First-principles data

4-atom titanium cluster on the (111) surface of aluminum, lowest flat-lying form
functional: r2SCAN+rVV10
minimum intra-cluster Ti-Ti bond length: 2.59 Å
d_min to surface Al: 2.57 Å
net Hirshfeld spin moment of the cluster: 0.1 Bohr magnetons
E_adh (vs. isolated cluster at its as-adsorbed geometry, positive if bound): 9.62 eV

InN [P6_3mc, #186], glide on (0001) with slip vector 1/3[1-100], in the glide set, under 3% tensile strain along the plane's normal, counting the work against that constant stress
functional: PBEsol on r2SCAN geometries
remark: not checked against measurements
unstable stacking fault energy γ_usf with relaxation only normal to the slip plane: 1230 mJ/m²
generalized stacking fault energy (GSFE) at the end of the slip path, relaxed only normal to the fault plane: 49.6 mJ/m²

the reaction Mo(N(CH3)2)4* → Mo(CH3NCH2)(N(CH3)2)3* + H* on Mo(110) precovered with 11.4 Si per nm², 1.75 nm² cell
functional: RPBE//rev-vdW-DF2
remark: it binds differently on the clean surface
coverage-induced shift of the transition-state energy from its clean-surface value, both relative to the gas phase: 1.33 eV

a-InGaZnO (In:Ga:Zn = 2:3:1), In atom (neighbours O at 2.10, 2.17, 2.23 and 2.36 Å; H at 1.80 Å; nearest metal Ga at 3.17 Å; 1.8 Å from the defect) at an O vacancy holding one H (charge 0; as H on metal; the missing O was bonded to 1 In, 1 Ga and 1 Zn; nearest metals In at 1.9 Å, Zn at 2.1 Å, Ga at 2.3 Å, In at 3.3 Å and In at 3.4 Å)
functional: LAK on r2SCAN geometries
remark: not checked against measurements; a learned potential made the glass; it may ionize in a larger cell; the isotropic part lacks core polarization; this form is never the stable one in HSE06
isotropic hyperfine interaction with the indium-115 nucleus: -390 MHz
¹¹⁵In hyperfine coupling tensor principal component (smallest in magnitude): -361 MHz
principal ¹¹⁵In hyperfine coupling constant of intermediate magnitude: -398 MHz
A_max(¹¹⁵In) (hyperfine principal value of largest magnitude): -410 MHz

isolated Ir adatom on graphene
functional: transition-state theory on r2SCAN+rVV10
remark: this method missed its lab check on barriers
hopping rate per path in the easiest direction at 25 °C: 3.9e+10 s⁻¹

α-Al2O3, F_O–Ga_Al center, charge +1, atom: Ga with 5 O at 1.84 to 2.05 Å and 1 F at 2.27 Å, part of the defect
functional: PBEsol ΔSCF on r2SCAN geometries
remark: such values missed their lab check, which had only other elements
Ga 2p XPS chemical shift vs. Ga on the Al site (q = 0): 0.76 eV

w-AlN, H_i–H_i center, in its lowest form at each charge
functional: HSE06
remark: the pair may not be bound; not checked against measurements
ΔV_rel (q = -2, EF = EV): 8.2 Å^3
relaxation volume in charge state -2 with the Fermi level at the conduction band minimum: -5.8 Å^3
dE_f/dε_∥ ((001) biaxial strain, tension positive, charge state -2, EF = E_VBM): -287 meV/%
dE_f/dε (uniaxial stress ∥ [100], tensile ε > 0, q = -2, EF = E_VBM): -102 meV/%

InGaZnO4 in the amorphous state, Ga atom (bonded to 4 O; 3.50 Å from the defect) at an O vacancy (charge 0; the missing O was bonded to 3 In and 1 Ga; nearest metals In at 1.5 Å, In at 2.1 Å, Ga at 2.5 Å, In at 2.8 Å and Ga at 3.5 Å)
functional: r2SCAN
remark: such values missed their lab check; a learned potential made the glass
gallium-71 quadrupolar coupling C_Q: -8.6 MHz
quadrupole asymmetry parameter η: 0.68

vapor-phase HfCl(NH2) splitting into neutral HfCl and NH2 fragments
functional: B2GP-PLYP-D3(BJ)//ωB97X-D3(BJ)
remark: not checked against measurements; the spin-orbit correction may lower a closed shell slightly too much; spin-contaminated
bond cleavage energy at 0 K: 4.60 eV

B4 ZnO, Ti_Zn center, charge +2, no free-carrier scattering, averaged over directions
functional: HSE06 (partly with r2SCAN force constants) + T-matrix and Boltzmann transport
remark: the same calculation in r2SCAN missed its lab check on dopants that give free carriers; the defect's scattering is probably a little low
lattice contribution to the thermal conductivity at room temperature with 1 × 10¹⁷ defects per cm³: 54.1 W/(m K)
lattice component of the thermal conductivity at room temperature with 1 × 10¹⁸ defects per cm³: 53.9 W/(m K)
300 K lattice thermal conductivity at a defect density of 1E19 cm-3: 52.2 W/(m K)
phonon thermal conductivity at room temperature and a defect density of 1 × 10²⁰ cm⁻³: 41.4 W/(m K)
lattice part of the thermal conductivity at room temperature with 1 × 10²¹ defects per cm³: 20.5 W/(m K)

HfO2/SiO2 on Si(001), added P atom (bonded to 1 O at 1.66 Å and 2 Si at 2.27 to 2.29 Å; 0.5 Å into the Si from the Si/SiO2 interface at the channel's upper face) at a Si dangling bond (backed by two Si and one O) with P in place of the Si (charge 0; 0.5 Å into the Si from the Si/SiO2 interface at the channel's upper face) in a stack
functional: HSE06 ΔSCF
remark: atoms' shifts narrowly missed their lab check; one small model of the interface
depth of the P 2p3/2 core level below the Si valence band maximum, calibrated using one measured XPS peak: 129.52 eV

adsorbed SiF2I2 on the Si termination of C49-TiSi2(021) (indexed with a < c < b)
functional: r2SCAN+rVV10//rev-vdW-DF2
remark: the same calculation in rev-vdW-DF2 missed its lab check on binding energies
ΔG_ads (harmonic approximation, 200 °C, 10 Pa): 0.86 eV
ΔG_ads (harmonic approximation, 300 °C, 10 Pa): 1.12 eV
ΔG_ads (harmonic approximation, 400 °C, 10 Pa): 1.38 eV